Calculated properties

Task: estimate the MACE-MPA-0 (machine-learned potential) result for CuPSe (001) in Pnma (5.4-Å-thick slab).
Answer: surface energy per unit area 0.76 J m⁻²

Task: estimate the r2SCAN+SOC result for the (110) surface of PtGaGe in F-43m (8.4 Å film).
Answer: surface energy per unit area 1.11 J m⁻²

Q: What does optB86b-vdW give for D019 Ir₃Mo (0001) (8.7-Å-thick slab) (remark: doubtful: it includes the strain energy of another functional's geometry)?
A: The surface energy per unit area is 2.99 J m⁻².

Q: What does GGA-PBEsol give for AlAgMg₂Se₄ (100) in I-42m (8.9-Å-thick slab)?
A: The surface energy per unit area is 0.74 J m⁻².

Q: What does r²SCAN give for the (100) surface of AuCu2Zn in I4/mmm (5.6 Å film)?
A: The surface energy per unit area is 1.37 J m⁻².

Q: What does rev-vdW-DF2 give for RuMo₅Nb₆ (001) in Immm (13.5-Å-thick slab) (remark: doubtful: it includes the strain energy of another functional's geometry)?
A: The surface energy per unit area is 3.03 J m⁻².

Task: estimate the r2SCAN+D3(BJ)-ATM result for NbScO₄ (010) in C2/c (15.7-Å-thick slab) (remark: doubtful: the cells may differ in a second way, such as a distortion that only some of them made, so their differences needn't come from the stated change).
Answer: surface energy per unit area 1.36 J m⁻²

Q: What does HSE give for La₄GeP₂ (010) in Cmcm (13.7-Å-thick slab) (remark: doubtful: it includes the strain energy of another functional's geometry)?
A: The surface energy per unit area is 1.13 J m⁻².

Task: estimate the SCAN+rVV10 result for HgMgTe₂ (100) in Pmn2₁ (11.5-Å-thick slab) (remark: doubtful: it includes the strain energy of another functional's geometry).
Answer: surface energy per unit area 0.34 J m⁻²

Task: estimate the SG4 result for the (001) surface of In2SnO5 in Cmcm (10.5 Å film) (remark: doubtful: it includes the strain energy of another functional's geometry).
Answer: surface energy per unit area 1.06 J m⁻²

Task: estimate the CHGNet 0.3.0 (machine-learned potential) result for the (110) surface of MnNi2Zn in Fm-3m (4.0 Å film).
Answer: surface energy per unit area 1.12 J m⁻²

Q: What does r²SCAN give for NiMo₂ (101) in I4/mcm (5.5-Å-thick slab)?
A: The surface energy per unit area is 2.86 J m⁻².